compound	case	method	remark	result
Me3Ga adsorbed on adsorbate-free Co(0001)	adsorbed as the whole molecule, 1.19 per square nanometre	r2SCAN+rVV10	at best metastable, as a reacted form is lower in r2SCAN+rVV10	net Bader charge on the adsorbate -0.22 e; work function change on adsorption -0.52 eV; magnitude of the adsorbate's Hirshfeld spin moment 0.07 μB
SiH2Cl2 adsorbed on Si(111), with one Cl on each top Si atom	coverage 0.87 per nm², intact	r2SCAN+rVV10	-	net Bader charge on the adsorbate 0.01 e; vacuum level shift on adsorption -0.10 eV
GeBr4 adsorbate on the (101) surface of α-cristobalite SiO2 with a single silanol coverage of 4.9 per nm²	adsorbed as the whole molecule, 0.61 per square nanometre	r2SCAN+rVV10	-	net Bader charge on the adsorbate 0.06 e; vacuum level shift on adsorption -0.28 eV
atomic H on the mixed Al/Sc-terminated Al3Sc(111) surface	-	rev-vdW-DF2	-	net Bader charge on the adsorbate -0.86 e; work function change on adsorption (one adsorbate per 1.16 nm²) -0.03 eV; highest harmonic wavenumber of the adsorbate 1076 cm-1
Ir(CH2CHCH2)2(CH2CCH2) adsorbed on Ir(111)	-	rev-vdW-DF2	-	net Bader charge on the adsorbate -0.18 e; work function change on adsorption (one adsorbate per 1.61 nm²) -0.94 eV; highest harmonic wavenumber of the adsorbate 3084 cm-1
CH3C(CH)CH3 on the (111) surface of nickel	-	rev-vdW-DF2	-	net Bader charge on the adsorbate -0.33 e; work function change on adsorption (one adsorbate per 0.85 nm²) -0.86 eV; highest harmonic wavenumber of the adsorbate 3002 cm-1
N2O adsorbed on a bare NiSi(010) slab, Pnma convention with the shortest lattice constant along b	adsorbed as the whole molecule, 0.89 per square nanometre	r2SCAN+rVV10	the thin slab distorts; the surface is metastable, as it has a lower form; at best metastable, as a reacted form is lower in r2SCAN+rVV10; a bond of the surface opens	net Bader charge on the adsorbate -2.36 e; work function change on adsorption 0.27 eV
CCHCHCHC adsorbed on the Si-terminated Mo3Si(110) surface	-	rev-vdW-DF2	-	net Bader charge on the adsorbate -2.24 e; work function change on adsorption (one adsorbate per 1.35 nm²) -0.32 eV; highest harmonic wavenumber of the adsorbate 3077 cm-1
H2 adsorbed on Rh(111) precovered with 2.5 (Cp) per nm²	1.57 nm² cell	rev-vdW-DF2	an adsorbed state may be short-lived	net Bader charge on the adsorbate -0.03 e; work function change on adsorption -0.04 eV; highest harmonic wavenumber of the adsorbate 2074 cm-1
SiH3SiH adsorbed at the Si-terminated (011) face of MnP-structured RhSi, with axes b < a < c	-	rev-vdW-DF2	some starts fell apart, so it may be short-lived	net Bader charge on the adsorbate 0.41 e; work function change on adsorption (one adsorbate per 1.58 nm²) -0.03 eV; highest harmonic wavenumber of the adsorbate 2093 cm-1
CHOH adsorbed on Si/Ti-terminated Ti5Si3(0001)	-	rev-vdW-DF2	the program warned about an electronic state	net Bader charge on the adsorbate -1.03 e; work function change on adsorption (one adsorbate per 1.44 nm²) -0.11 eV; highest harmonic wavenumber of the adsorbate 3574 cm-1
CH2N on Al-terminated gamma-TiAl(110)	-	rev-vdW-DF2	-	net Bader charge on the adsorbate -1.96 e; work function change on adsorption (one adsorbate per 1.37 nm²) -0.07 eV; highest harmonic wavenumber of the adsorbate 2974 cm-1
CCHO on the (10-15) surface of ruthenium	-	rev-vdW-DF2	-	net Bader charge on the adsorbate -0.95 e; work function change on adsorption (one adsorbate per 1.35 nm²) -0.01 eV; highest harmonic wavenumber of the adsorbate 3022 cm-1
CH3CNCH2 adsorbed on Al/Rh-terminated RhAl(110)	-	rev-vdW-DF2	-	net Bader charge on the adsorbate -1.22 e; work function change on adsorption (one adsorbate per 1.01 nm²) -0.58 eV; highest harmonic wavenumber of the adsorbate 3036 cm-1
Ta(NtBu)(NEt2)3 adsorbed on a free monolayer of MoS2	adsorbed as the whole molecule, 0.72 per square nanometre	r2SCAN+rVV10	-	net Bader charge on the adsorbate 0.02 e; vacuum level shift on adsorption -0.28 eV
CH2CHCHC adsorbed on the Al-terminated Al3Ti(110) surface	-	rev-vdW-DF2	-	net Bader charge on the adsorbate -2.35 e; work function change on adsorption (one adsorbate per 1.4 nm²) -0.15 eV; highest harmonic wavenumber of the adsorbate 3104 cm-1
AlH(CH3)2 adsorbed on Al-terminated θ-CuAl2(001) precovered with 2.2 acac per nm²	1.83 nm² cell, acac: acetylacetonate	rev-vdW-DF2	the surface itself rearranges; the layer rearranges into a lower form than its reference	net Bader charge on the adsorbate -0.38 e; work function change on adsorption -0.01 eV; highest harmonic wavenumber of the adsorbate 3028 cm-1
Al(CH3)3 on CH3-precovered Mo(110) (3.6 CH3/nm²)	surface cell area 1.12 nm²	rev-vdW-DF2	-	net Bader charge on the adsorbate -0.29 e; work function change on adsorption -0.26 eV; highest harmonic wavenumber of the adsorbate 2997 cm-1
Mo(cyclo[CCHCHCHCH]) adsorbed on Mo/N-terminated β-Mo2N(001)	-	rev-vdW-DF2	-	net Bader charge on the adsorbate -0.27 e; work function change on adsorption (one adsorbate per 1.08 nm²) -0.15 eV; highest harmonic wavenumber of the adsorbate 3141 cm-1
CH2CCHC(CH2)O adsorbed on Si-terminated PtSi(011) (axes b < a < c)	-	rev-vdW-DF2	-	net Bader charge on the adsorbate -1.98 e; work function change on adsorption (one adsorbate per 1.58 nm²) -0.35 eV; highest harmonic wavenumber of the adsorbate 3174 cm-1
SiH3(NiPr2) on F- and NH-terminated β-Si3N4(0001) (6.0 and 6.0 per nm², respectively)	adsorbed as the whole molecule, 0.67 per square nanometre	r2SCAN+rVV10	-	net Bader charge on the adsorbate 0.04 e; vacuum level shift on adsorption -0.21 eV
SiBr4/NiAl(110), clean surface	adsorbed as the whole molecule, 1.08 per square nanometre	r2SCAN+rVV10	at best metastable, as a reacted form is lower in r2SCAN+rVV10	net Bader charge on the adsorbate -0.04 e; work function change on adsorption -0.27 eV
AlH3(N(CH3)3) adsorbed on Al-terminated RuAl(100) precovered with 1.9 tmm per nm²	1.07 nm² cell, tmm: trimethylenemethane	rev-vdW-DF2	-	net Bader charge on the adsorbate -0.62 e; work function change on adsorption -0.96 eV; highest harmonic wavenumber of the adsorbate 3055 cm-1
HF adsorbed on H-terminated Ge(111), with one H on each top Ge atom	adsorbed as the whole molecule, 0.80 per square nanometre	r2SCAN+rVV10	-	net Bader charge on the adsorbate -0.05 e; vacuum level shift on adsorption 0.24 eV